{"formula": "gaseous Cu(C7H10F6NO2)2 (C7H10F6NO2 has SMILES COCCNCC([O-])(C(F)(F)F)C(F)(F)F)", "case": "from the crystal with space group P-1, 3 formula units per primitive cell", "xc": "r2SCAN on an unrelaxed geometry taken from a crystal", "energy of the S = 3/2 state relative to the S = 1/2 state [kJ/mol]": 490}
{"formula": "Au", "sg": "Fm-3m", "case": "freestanding 0.73 nm (110) film, thickness 5 ML, temperature 300 K, current direction [1-10]", "xc": "RPBE on rescaled r2SCAN geometries", "remark": "not checked against measurements", "G_ball/W [G₀/nm]": 8.74, "ballistic Landauer conductance per cross-sectional area G/A [×10¹⁵ S/m²]": 0.913, "ballistic conductance per area normalized to the bulk value": 1.05, "σ/σ_bulk in the constant relaxation time approximation with τ = τ_bulk": 1.03}
{"formula": "vacancy of Sn beside a vacancy of S in free-standing monolayer 1T-SnS2", "xc": "dielectric-dependent range-separated hybrid r2SCAN", "remark": "one charge is never the lowest in HSE06 (negative U); such values missed their lab check", "(2+/+) CTL above the VBM [eV]": 1.62, "(2+/+) CTL below the CBM [eV]": 1.96, "(+2/+1) charge transition level relative to the vacuum level [eV]": -6.40, "(+/0) CTL above the VBM [eV]": 1.52, "(+/0) CTL below the CBM [eV]": 2.06, "(+1/0) charge transition level relative to the vacuum level [eV]": -6.50}
{"formula": "scandium-doped wurtzite AlN (25% of cation sites)", "case": "(0001) thin film, in-plane biaxial strain +3%, one Al36Sc12N48 quasirandom supercell, homogeneous ferroelectric switching along the path through the planar h-BN-like configuration", "xc": "LDA", "remark": "the same calculation in r2SCAN+rVV10 missed its lab check; real films switch at far lower fields", "homogeneous-switching coercive field from the path's steepest slope, forward [MV/cm]": 9.0, "ideal coercive field from the steepest point of the switching energy profile, backward [MV/cm]": 8.6}
{"formula": "reaction Ni(PF3)4* → Ni(PF3)3* + PF3* on Al/Ni-terminated NiAl(110) precovered with 4.9 Al(CH3) per nm²", "case": "1.64 nm² of surface per periodic cell", "xc": "r2SCAN+rVV10//rev-vdW-DF2", "remark": "the same calculation in rev-vdW-DF2 missed its lab check on clean surfaces' barriers; only an estimate, as no saddle converged", "activation barrier relative to the adsorbed reactant [eV]": 0.67, "E_a,rev (from separately adsorbed products) [eV]": 1.95}
{"formula": "B2H6 adsorption complex on hydroxylated m-HfO2(-111) (2.3 terminal OH/nm², 2.3 bridging OH/nm², 2.3 H2O/nm²)", "case": "molecular adsorbate, areal density 0.76 nm⁻²", "xc": "RPBE-D3//r2SCAN+rVV10", "remark": "not checked against measurements", "E_ads (negative for stable adsorption) [eV]": -0.39}
{"formula": "gaseous AlH(OH)2", "case": "name: hydridodihydroxoaluminium", "xc": "ωB97M-V//ωB97X-D3(BJ)", "O 2p character of the orbital vacated on vertical ionization [%]": 68, "H 1s character of the orbital vacated on vertical ionization [%]": 23, "root-mean-square radius of the orbital emptied on vertical ionisation [Å]": 1.8}
{"formula": "non-crystalline In–Ga–Zn oxide with [In]:[Ga]:[Zn] = 1:4:1", "case": "Ga atom (with a share of the trapped electrons; neighbours O at 1.84, 1.85 and 1.97 Å; nearest metal Ga at 2.46 Å; 1.34 Å from the defect) at an O vacancy (charge 0; the missing O was bonded to 1 In and 2 Ga; nearest metals Ga at 1.3 Å, Ga at 1.6 Å, In at 2.2 Å, In at 3.4 Å and Ga at 3.4 Å)", "xc": "LAK ΔSCF on r2SCAN geometries", "remark": "not checked against measurements; a learned potential made the glass", "XPS chemical shift ΔE_b of the Ga 2p level relative to its mean in the defect-free film [eV]": -0.47}
{"formula": "neutral Te atom interacting with a neutral W atom in vacuum", "case": "lowest-lying state found, measured from the free-atom dissociation limit", "xc": "scalar-relativistic PBE0", "remark": "not checked against measurements; lacks spin-orbit coupling, which matters here", "pair potential V(r) at r = 1.8 Å [eV]": 7.491, "pair potential V(r) at r = 2 Å [eV]": 0.635, "pair potential V(r) at r = 2.2 Å [eV]": -2.142, "pair potential V(r) at r = 2.4 Å [eV]": -3.033}
{"formula": "stack of two antiparallel SnSe2 monolayers slipping from the AbC AcB to the AbC BaC stacking sequence", "case": "out-of-plane pressure of 2 GPa, stacking labeled bottom to top, anions in uppercase", "xc": "LDA", "remark": "the same calculation in r2SCAN+rVV10 missed its lab check", "width of a shear stacking boundary according to the Frenkel-Kontorova model [nm]": 2.03}
{"formula": "CoCl2 on the mixed cobalt/silicon-terminated CoSi2 (110) surface", "xc": "rev-vdW-DF2", "remark": "this method missed its lab check", "adsorption energy (negative values indicate binding) [eV]": -3.52, "formation energy (reference species: Co(s), HCl(g), H2(g)) [eV]": -2.02}
{"formula": "wurtzite AlN", "sg": "P6_3mc", "case": "Ge–vacancy complex (Ge_Al–Va_Al), defect charge of -2", "xc": "r2SCAN", "remark": "such values missed their lab check, which had only other elements", "Al 2p BE(defective) − BE(pristine), initial state only, 2-atom mean for the lower-valued of 2 kinds of site at 2.7 Å from the defect centre [eV]": -1.18, "mean Al 2p BE shift vs. defect-free bulk in the initial-state approximation (2 atoms 2.7 Å from the defect centre, higher-valued of 2 groups at this distance) [eV]": -1.06, "initial-state Al 2p BE shift vs. the perfect crystal (avg. of 2 atoms, 3.4 Å from defect center) [eV]": -1.36, "initial-state ΔBE(Al 2p) vs. defect-free crystal (single atom at r = 3.8 Å from defect center) [eV]": -1.22, "initial-state Al 2p BE shift vs. the perfect crystal (avg. of 2 atoms, 4.1 Å from defect center) [eV]": -1.35, "initial-state Al 2p BE shift vs. the perfect crystal (avg. of 2 atoms, 4.4 Å from defect center) [eV]": -1.20}
{"formula": "the reaction RuO4* → RuO3* + O* on Al-terminated RuAl(100)", "xc": "harmonic transition-state theory on rev-vdW-DF2", "remark": "this method missed its lab check on barriers; the barrier may be too low, as DFT didn't follow the whole path", "common logarithm of the rate constant of the back reaction in s⁻¹ per site, at 300 °C and unit coverages": 4.4, "log10 of the reaction probability per incident gas molecule at 300 °C": 0.0}
{"formula": "gas-phase DEA reaction SOF2 + e⁻ → SOF⁻ + F", "xc": "B2GP-PLYP-D3(BJ)//ωB97X-D3(BJ)", "remark": "not checked against measurements", "thermodynamic energy threshold E_thr at 0 K [eV]": 2.59}
{"formula": "fcc Cu Σ3(112)[1-10] symmetric tilt GB with Ti solute", "case": "solute coverage 1.6 atoms/nm²", "xc": "PBEsol", "remark": "the same calculation in r2SCAN missed its lab check", "min. E_seg, E(most stable segregation site) − E(most stable site in bulk Cu) [eV]": -0.18}
{"formula": "InGaZnO4 (amorphous, low density, 4.75 g/cm³)", "case": "O atom (bonded to 3 In and 1 Zn; 3.46 Å from the defect) at an O vacancy (charge 0; the missing O was bonded to 2 In and 1 Zn; nearest metals In at 1.8 Å, Zn at 2.2 Å, In at 2.5 Å, Ga at 3.3 Å and In at 3.6 Å)", "xc": "HSE06 on r2SCAN geometries", "remark": "such values missed their lab check; a learned potential made the glass; includes a lasting rearrangement of the glass", "oxygen-17 quadrupolar coupling C_Q [MHz]": 3.63}